DFT (r2SCAN) predicts that CaNiSiGe2 (I4mm) (fixed CaPtSiGe2 cell) has a density of states within about 0.2 eV of the Fermi level of 0.362 states/eV per atom, a Drude plasma energy (mean over directions) of 4.976 eV, a Drude plasma energy (in the basal plane) of 5.254 eV, a Drude plasma energy (along c) of 4.367 eV, a resistivity times mean free path, ρλ (mean over directions) of 14.87 10⁻¹⁶ Ω m² and a resistivity times mean free path, ρλ (in the basal plane) of 13.72 10⁻¹⁶ Ω m².
DFT (r2SCAN) predicts that BaMgPd2Cd2 (P-3m1) has a density of states within about 0.2 eV of the Fermi level of 0.424 states/eV per atom.
mBEEF gives Mo7Ag (P4/mmm) a density of states within about 0.2 eV of the Fermi level of 0.829 states/eV per atom.
HISS predicts that YZrO2 (P4/mmm) has a density of states within about 0.2 eV of the Fermi level of 0.381 states/eV per atom and a mean Fermi velocity of 6.471 10⁵ m/s.